{"compound": "triclinic Ge2TcSi21O48", "space_group": "P1", "method": "r2SCAN", "remark": "the magnetic order is undecided", "largest local moment [μ_B]": 0.49, "Js [T]": 0.01, "lowest energy among non-FM spin configurations, referenced to FM [meV per magnetic atom]": 0.0}